First-principles data

[r2SCAN] GaN, F_i-Sn_Ga pair, charge 0, Cs symmetry, local vibrational mode: the 4th highest of 6, mainly a stretch of Sn-F, in a phonon gap: share of the mode's kinetic energy (on an N 2.48 Å from the defect's F, the higher in share of 2 such) = 0.03, share of the mode's kinetic energy (on an N 2.48 Å from the defect's F, the lower in share of 2 such) = 0.02, angle of the motion from the c axis (for the defect's F) = 70 degrees
[r2SCAN] 4H-SiC, Si_C-Si_C pair, 4H polytype, charge 0, Cs symmetry, local vibrational mode: the 2nd highest of 5, mainly a stretch of Si-Si, in a phonon gap: share of the mode's kinetic energy (on a nearby Si, the highest in share of 4 such) = 0.35, share of the mode's kinetic energy (on the defect's Si) = 0.14, share of the mode's kinetic energy (on a Si 2.15 Å from the defect's Si, the higher in share of 2 such) = 0.11, share of the mode's kinetic energy (on a nearby Si, the 2nd highest in share of 4 such) = 0.09, share of the mode's kinetic energy (on a Si 2.15 Å from the defect's Si, the lower in share of 2 such) = 0.08, share of the mode's kinetic energy (on a nearby Si, the 3rd highest in share of 4 such) = 0.07
[r2SCAN] InP, Si_In-Mg_In pair, charge 0, Cs symmetry, local vibrational mode: the 9th highest of 12 found about its light atoms, in a phonon gap (remark: further local modes may be missing): share of the mode's kinetic energy (on the defect's Si) = 0.21, share of the mode's kinetic energy (on a P 2.31 Å from the defect's Si) = 0.12, share of the mode's kinetic energy (on a P 2.32 Å from the defect's Si, the higher in share of 2 such) = 0.12, share of the mode's kinetic energy (on the defect's Mg) = 0.07, share of the mode's kinetic energy (on a P 2.32 Å from the defect's Si, the lower in share of 2 such) = 0.05, share of the mode's kinetic energy (on a P 2.28 Å from the defect's Si) = 0.04
[r2SCAN] α-Al2O3, Zn_Al-C_O pair, charge +2, C1 symmetry, local vibrational mode: the 2nd highest of 2, an asymmetric O-C-O stretch: share of the mode's kinetic energy (on the defect's C) = 0.50, share of the mode's kinetic energy (on an O 1.43 Å from the defect's C) = 0.17, share of the mode's kinetic energy (on an O 1.44 Å from the defect's C) = 0.11, angle of the motion from the c axis (for the defect's C) = 89 degrees
[r2SCAN] alpha-quartz GeO2 (P3121), P on Ge's site next to a vacancy of Ge, charge -1, C1 symmetry, local vibrational mode: the 4th highest of 6 found about its light atoms, in a phonon gap (remark: further local modes may be missing; may lie within the host's longitudinal optical band): share of the mode's kinetic energy (on the defect's O) = 0.63, share of the mode's kinetic energy (on an O 1.47 Å from the defect's O) = 0.15, share of the mode's kinetic energy (on a Ge 1.81 Å from the defect's O) = 0.13, angle of the motion from the c axis (for the defect's O) = 56 degrees
[r2SCAN] cubic Y2O3, Si_Y-N_O pair, charge +3, C1 symmetry, local vibrational mode: the 4th highest of 5: share of the mode's kinetic energy (on an O 1.66 Å from the defect's Si) = 0.35, share of the mode's kinetic energy (on an O 1.65 Å from the defect's Si) = 0.29, share of the mode's kinetic energy (on the defect's Si) = 0.17, share of the mode's kinetic energy (on an O 1.64 Å from the defect's Si) = 0.14, share of the mode's kinetic energy (on the defect's N) = 0.03
[r2SCAN] 2H-MoS2 (P6_3/mmc), O_S-F_S pair, 2H polytype, at the measured lattice, charge +1, C3v symmetry, local vibrational mode: the 3rd highest of 3, mostly of atoms other than the defect's O and F, in a phonon gap: share of the mode's kinetic energy (on a Mo 2.04 Å from the defect's O, the highest in share of 3 such) = 0.21, share of the mode's kinetic energy (on a Mo 2.04 Å from the defect's O, the 2nd highest in share of 3 such) = 0.20, share of the mode's kinetic energy (on a Mo 2.04 Å from the defect's O, the 3rd highest in share of 3 such) = 0.17, share of the mode's kinetic energy (on the defect's O) = 0.02
[r2SCAN] 2H-WS2, H_i-Mo_W pair, 2H polytype, at the measured lattice, charge +1, Cs symmetry, local vibrational mode: the 5th highest of 5, mostly of atoms other than the defect's H, in a phonon gap: share of the mode's kinetic energy (on a nearby Mo) = 0.19, share of the mode's kinetic energy (on a W 1.85 Å from the defect's H, the highest in share of 3 such) = 0.14, share of the mode's kinetic energy (on a W 1.85 Å from the defect's H, the 2nd highest in share of 3 such) = 0.10, share of the mode's kinetic energy (on a W 1.85 Å from the defect's H, the 3rd highest in share of 3 such) = 0.10, share of the mode's kinetic energy (on a nearby W, the higher in share of 2 such) = 0.08, share of the mode's kinetic energy (on a nearby W, the lower in share of 2 such) = 0.07
[r2SCAN] zinc-blende SiGe (F-43m), B on Si's site next to interstitial O, an ordered alloy, charge -1, C1 but nearly Cs symmetry, local vibrational mode: the 3rd highest of 6, mainly a stretch of Ge-B (remark: the structure may be metastable in r2SCAN; less sure, as it changed much with one k-point): share of the mode's kinetic energy (on the defect's B) = 0.92, share of the mode's kinetic energy (on a Ge 2.14 Å from the defect's B) = 0.04, angle of the motion from a ⟨111⟩ direction (for the defect's B) = 12 degrees